With r2SCAN meta-GGA, we obtain for Ga4Fe4Y3 [I-42m, tetragonal] a density of states N(E) averaged over approximately E_F ± 0.4 eV of 0.729 states/eV per atom, a spin polarisation in the vicinity of the Fermi level of -7.87 % and a maximum local spin moment of 2.468 Bohr magnetons. With WC, we obtain for A15 IrNb3 a density of states N(E) averaged over approximately E_F ± 0.4 eV of 0.777 states/eV per atom. With vdW-DF-cx, we obtain for W3TaS5Se3 [Cm, monoclinic] a density of states N(E) averaged over approximately E_F ± 0.4 eV of 0.268 states/eV per atom. Calculations on a neutral palladium vacancy (V_Pd) (next to 3 Al, 1 In and 9 Pd) in Al2InPd8 [P-1, triclinic] (33-atom simulation cell) with HSE06 hybrid DFT yield a density of states N(E) averaged over approximately E_F ± 0.4 eV of 0.279 states/eV per atom. Calculations on a neutral scandium-on-hafnium antisite defect (Sc_Hf) (next to 3 Hf, 1 Sc and 12 Zn) in Zn8Hf3Sc [P3m1, trigonal] (36-atom simulation cell) with DFT (PBEsol) yield a density of states N(E) averaged over approximately E_F ± 0.4 eV of 0.865 states/eV per atom. With r2SCAN meta-GGA, we obtain for a gold-for-gallium substitution (Au_Ga) in GaMnGe [P4/nmm, tetragonal] (1 of 8 replaced) a density of states N(E) averaged over approximately E_F ± 0.4 eV of 0.438 states/eV per atom, a spin polarisation in the vicinity of the Fermi level of 10.10 %, a total spin magnetic moment of the cell of 19.12 Bohr magnetons and a maximum local spin moment of 2.703 Bohr magnetons. Calculations on neutral interstitial arsenic (As_i) in Mo4As3P [Pm, monoclinic] (32-atom simulation cell) with r2SCAN+SOC yield a density of states N(E) averaged over approximately E_F ± 0.4 eV of 0.579 states/eV per atom. With DFT (PBEsol), we obtain for W5GeSi9 [I4mm, tetragonal] a density of states N(E) averaged over approximately E_F ± 0.4 eV of 0.143 states/eV per atom. Calculations on Nb3Te2 [I4/mmm, tetragonal] with rev-vdW-DF2 yield a density of states N(E) averaged over approximately E_F ± 0.4 eV of 0.561 states/eV per atom. Calculations on a molybdenum-for-copper substitution (Mo_Cu) in Cu2GeS3 [Imm2, orthorhombic] (1 of 10 replaced) with r2SCAN meta-GGA yield a density of states N(E) averaged over approximately E_F ± 0.4 eV of 0.184 states/eV per atom. With r2SCAN meta-GGA, we obtain for AlGa2Ni3 [P-3m1, trigonal] a density of states N(E) averaged over approximately E_F ± 0.4 eV of 0.431 states/eV per atom. With DFT (PBEsol), we obtain for GaAuBa [P213, cubic] a density of states N(E) averaged over approximately E_F ± 0.4 eV of 0.417 states/eV per atom.